compound  case  method  remark  isotropic ⁶⁷Zn hyperfine coupling [MHz]  principal ⁶⁷Zn hyperfine value (smallest in size) [MHz]  principal ⁶⁷Zn hyperfine value (middle in size) [MHz]  principal ⁶⁷Zn hyperfine value (largest in size) [MHz]
amorphous In-Ga-Zn oxide (In:Ga:Zn = 1:3:6)  Zn atom (neighbours O at 1.90, 2.02 and 2.27 Å; H at 1.62 Å; nearest metal Ga at 2.82 Å; 1.62 Å from the defect) at an O vacancy with one H 2.4 Å away (charge 0; as H on metal; the missing O was bonded to 1 Ga and 2 Zn; the metals nearest to the vacant site are Zn at 1.6 Å, Ga at 1.8 Å, Ga at 2.7 Å, Zn at 2.9 Å and Zn at 3.4 Å)  r²SCAN  not checked against measurements; a learned potential made the glass; the isotropic part lacks core polarization; this form is never the stable one in HSE06  18.7  17.5  18.0  20.6
a-InGaZnO (In:Ga:Zn = 2:1:3)  Zn atom (neighbours O at 1.98, 1.98 and 2.00 Å; H at 1.62 Å; nearest metal Zn at 2.71 Å; 1.62 Å from the defect) at an O vacancy with one H 2.9 Å away (charge 0; as H on metal; the missing O was bonded to 3 In; the metals nearest to the vacant site are In at 2.1 Å, In at 2.5 Å, In at 2.6 Å, Ga at 2.7 Å and Ga at 3.1 Å)  LAK on r2SCAN geometries  not checked against measurements; a learned potential made the glass; the structure isn't a minimum in HSE06; it may ionize in a larger cell; the isotropic part lacks core polarization; this form is never the stable one in HSE06  10.1  9.1  9.3  11.9
amorphous In-Zn oxide (In:Zn = 1:5)  Zn atom (neighbours O at 1.92, 1.96 and 1.97 Å; nearest metal Zn at 2.91 Å; 4.09 Å from the defect) at an O vacancy holding one H (charge 0; as H on metal; the missing O was bonded to 1 In and 3 Zn; nearest metals Zn at 1.9 Å, Zn at 2.2 Å, Zn at 2.2 Å, In at 2.7 Å and Zn at 3.1 Å)  HSE06 on r2SCAN geometries  not checked against measurements; a learned potential made the glass; it may ionize in a larger cell; the isotropic part lacks core polarization; this form is never the stable one in HSE06  156  148  151  170
a-InGaZnO4 at a low density of 4.75 g/cm³  Zn atom (neighbours O at 1.91, 1.94, 2.02 and 2.12 Å; nearest metal Ga at 2.81 Å; 6.9 Å from the defect) at an O vacancy holding one H (charge 0; as H on metal; the missing O was bonded to 1 Ga and 2 Zn; nearest metals Ga at 1.7 Å, Zn at 2.8 Å, Zn at 2.8 Å, In at 3.0 Å and In at 3.6 Å)  LAK on r2SCAN geometries  not checked against measurements; a learned potential made the glass; the isotropic part lacks core polarization; this form is never the stable one in HSE06  17.6  16.0  16.9  19.8